Calculations on HgI3 (C2) with r2SCAN shifted to the HSE06 gap + spin-orbit coupling yield a refractive index at long wavelengths of 2.52, an electronic permittivity of 6.36, a refractive index at 589 nm of 3.02, a birefringence at long wavelengths of 0.825, a birefringence at 589 nm of 1.470 and an onset of direct absorption at 1 per μm of 2.25 eV.
Calculations on CsTcF5 (Pmc21) with r2SCAN shifted to the HSE06 gap yield a refractive index at long wavelengths of 1.56, an electronic permittivity of 2.42, a refractive index at 589 nm of 1.57, a birefringence at long wavelengths of 0.008, a birefringence at 589 nm of 0.006 and a Abbe number of 46.
Calculations on CaAu2O4 (I41/a) with r2SCAN shifted to the HSE06 gap yield a refractive index at long wavelengths of 2.38, an electronic permittivity of 5.68, a refractive index at 589 nm of 2.49, a birefringence at long wavelengths of 0.183, a birefringence at 589 nm of 0.208 and a Abbe number of 18.
With r2SCAN shifted to the HSE06 gap, we obtain for ScOF (P21/c) a refractive index at long wavelengths of 1.78, an electronic permittivity of 3.15, a refractive index at 589 nm of 1.80, a birefringence at long wavelengths of 0.073, a birefringence at 589 nm of 0.079 and a Abbe number of 46.
With r2SCAN+U shifted to the HSE06 gap, we obtain for Li4CoAlO6 (C2) a refractive index at long wavelengths of 2.49, an electronic permittivity of 6.18, a refractive index at 589 nm of 3.07, a birefringence at long wavelengths of 0.210, a birefringence at 589 nm of 0.455 and an onset of direct absorption at 1 per μm of 2.17 eV.
With r2SCAN shifted to the HSE06 gap, we obtain for Li6Nd(BO3)3 (P21/c) a refractive index at long wavelengths of 1.62, an electronic permittivity of 2.63, a refractive index at 589 nm of 1.64, a birefringence at long wavelengths of 0.058, a birefringence at 589 nm of 0.060 and a Abbe number of 63.
Calculations on Ca2RuP4 (Pbca) with r2SCAN shifted to the HSE06 gap yield a refractive index at long wavelengths of 3.58, an electronic permittivity of 12.8, a refractive index at 589 nm of 3.75, a birefringence at long wavelengths of 0.343, a birefringence at 589 nm of 0.636 and an onset of direct absorption at 1 per μm of 1.21 eV.
Calculations on C8H12O4 (P-1) with r2SCAN+rVV10 shifted to the HSE06 gap yield a refractive index at long wavelengths of 1.58, an electronic permittivity of 2.50, a refractive index at 589 nm of 1.59, a birefringence at long wavelengths of 0.096, a birefringence at 589 nm of 0.101 and a Abbe number of 71.
With r2SCAN+U shifted to the HSE06 gap, we obtain for Cs2UCl2F4 (C2/m) a refractive index at long wavelengths of 1.56, an electronic permittivity of 2.43, a refractive index at 589 nm of 1.57, a birefringence at long wavelengths of 0.056, a birefringence at 589 nm of 0.061 and a Abbe number of 56.
With r2SCAN+U shifted to the HSE06 gap, we obtain for ZnMnCr2O6 (R3) a refractive index at long wavelengths of 2.42, an electronic permittivity of 5.84, a refractive index at 589 nm of 2.60, a birefringence at long wavelengths of 0.006, a birefringence at 589 nm of 0.002 and a Abbe number of 7.4.
Calculations on C5H7N3O3 (P21/c) with r2SCAN+rVV10 shifted to the HSE06 gap yield a refractive index at long wavelengths of 1.75, an electronic permittivity of 3.07, a refractive index at 589 nm of 1.80, a birefringence at long wavelengths of 0.480, a birefringence at 589 nm of 0.546 and a Abbe number of 22.
With r2SCAN+rVV10 shifted to the HSE06 gap, we obtain for Rb2Sn2SbP (P3m1) a refractive index at long wavelengths of 3.13, an electronic permittivity of 9.80, a refractive index at 589 nm of 3.88, a birefringence at long wavelengths of 0.345, a birefringence at 589 nm of 1.310 and an onset of direct absorption at 1 per μm of 0.74 eV.
Calculations on Rb3KCl4 (Pm-3m) with r2SCAN+rVV10 shifted to the HSE06 gap yield a refractive index at long wavelengths of 1.54, an electronic permittivity of 2.38, a refractive index at 589 nm of 1.56, a Abbe number of 51, an onset of direct absorption at 1 per μm of 6.38 eV and a theoretical onset above band gap of 0.01 eV.
With r2SCAN shifted to the HSE06 gap, we obtain for Li2ZrSe2S (Immm) a refractive index at long wavelengths of 2.84, an electronic permittivity of 8.04, a refractive index at 589 nm of 3.41, a birefringence at long wavelengths of 0.404, a birefringence at 589 nm of 0.771 and an onset of direct absorption at 1 per μm of 1.75 eV.
With r2SCAN shifted to the HSE06 gap + spin-orbit coupling, we obtain for Sr6BiAl(BO3)6 (R-3) a refractive index at long wavelengths of 1.75, an electronic permittivity of 3.06, a refractive index at 589 nm of 1.78, a birefringence at long wavelengths of 0.035, a birefringence at 589 nm of 0.038 and a Abbe number of 37.
With r2SCAN shifted to the HSE06 gap, we obtain for Ca2GaRuO6 (P21/c) a refractive index at long wavelengths of 2.35, an electronic permittivity of 5.52, a refractive index at 589 nm of 2.54, a birefringence at long wavelengths of 0.045, a birefringence at 589 nm of 0.086 and an onset of direct absorption at 1 per μm of 2.72 eV.
Calculations on Li3Pm2DySe6 (C2/m) with r2SCAN shifted to the HSE06 gap yield a refractive index at long wavelengths of 2.49, an electronic permittivity of 6.19, a refractive index at 589 nm of 2.68, a birefringence at long wavelengths of 0.111, a birefringence at 589 nm of 0.150 and an onset of direct absorption at 1 per μm of 3.27 eV.
Calculations on NiIrF6 (R-3) with r2SCAN+U shifted to the HSE06 gap yield a refractive index at long wavelengths of 1.75, an electronic permittivity of 3.07, a refractive index at 589 nm of 1.93, a birefringence at long wavelengths of 0.033, a birefringence at 589 nm of 0.155 and an onset of direct absorption at 1 per μm of 2.15 eV.
With r2SCAN+rVV10 shifted to the HSE06 gap, we obtain for K3TeS2 (P-62m) a refractive index at long wavelengths of 2.02, an electronic permittivity of 4.07, a refractive index at 589 nm of 2.28, a birefringence at long wavelengths of 0.669, a birefringence at 589 nm of 1.164 and an onset of direct absorption at 1 per μm of 2.66 eV.
Calculations on CsCl4F (C2/m) with r2SCAN+rVV10 shifted to the HSE06 gap yield a refractive index at long wavelengths of 1.74, an electronic permittivity of 3.03, a refractive index at 589 nm of 1.80, a birefringence at long wavelengths of 0.725, a birefringence at 589 nm of 0.847 and an onset of direct absorption at 1 per μm of 3.87 eV.
Calculations on RbLi6TaO6 (R-3m) with r2SCAN shifted to the HSE06 gap yield a refractive index at long wavelengths of 1.80, an electronic permittivity of 3.22, a refractive index at 589 nm of 1.82, a birefringence at long wavelengths of 0.036, a birefringence at 589 nm of 0.039 and a Abbe number of 44.
Calculations on TlIn4I5 (R-3m) with r2SCAN+rVV10 shifted to the HSE06 gap yield a refractive index at long wavelengths of 2.65, an electronic permittivity of 7.04, a refractive index at 589 nm of 3.07, a birefringence at long wavelengths of 0.003, a birefringence at 589 nm of 0.011 and an onset of direct absorption at 1 per μm of 1.74 eV.
Calculations on NaNi2IO6 (R3) with r2SCAN+U shifted to the HSE06 gap yield a refractive index at long wavelengths of 1.94, an electronic permittivity of 3.77, a refractive index at 589 nm of 1.99, a birefringence at long wavelengths of 0.011, a birefringence at 589 nm of 0.011 and a Abbe number of 28.
Calculations on K2Bi(IO3)5 (Aem2) with r2SCAN shifted to the HSE06 gap yield a refractive index at long wavelengths of 1.98, an electronic permittivity of 3.92, a refractive index at 589 nm of 2.04, a birefringence at long wavelengths of 0.036, a birefringence at 589 nm of 0.041 and a Abbe number of 23.